First-principles data

compound & symmetry & case & method & remark & result \\
\hline
MoW2TaS8 & P-6m2 & - & GFN1-xTB (tight binding) & - & DOS within ~0.4 eV of E_F 0.242 states/eV per atom \\
Hf3ZrS5Se3 & Pm & +4.5% uniaxial strain along [100] & PBE+D3(BJ) & - & unit-cell edge length a 6.600 Å; cell parameter along the b axis 3.627 Å; unit cell dimension c 11.66 Å; density 6.093 g cm⁻³; ⟨d_NN⟩ 2.576 Å; smallest first-neighbour distance of zirconium 2.554 Å \\
AlGaO3 & R3c & +3% strain applied along the [0001] axis & SevenNet-l3i5 (machine-learned potential) & - & mean atomic volume 10 Å^3/atom \\
GaRe4Y2GeC2 & Amm2 & - & SCAN & doubtful: it includes the strain energy of another functional's geometry & formation energy per atom -0.4 eV/atom \\
Bi3AsS3 & R3m & - & GGA-PBEsol & - & hole eff. mass (directional harmonic avg.) 0.621 m_e \\
SnHfSSe3 & P3m1 & - & PBE+D3(BJ) & doubtful: the gap is so narrow that the bands may be inverted & m_e* 0.37 m_e \\
Al3Ag2Co & P3m1 & - & EAM (force field) & doubtful: it relaxed to a cell whose proportions differ from the given one's by over 8% & isotropic shear modulus μ (Hill approximation) 34.09 GPa; Hill Young's modulus E_H 92.05 GPa; elastic stiffness coefficient c11 170.6 GPa; elastic stiffness coefficient c12 91.47 GPa; elastic stiffness coefficient c13 65.32 GPa; elastic stiffness coefficient c33 144.4 GPa \\
SnZrO4 & Cmmm & - & GGA-PBE & without LO-TO splitting & ω_max(Γ) 722 cm-1 \\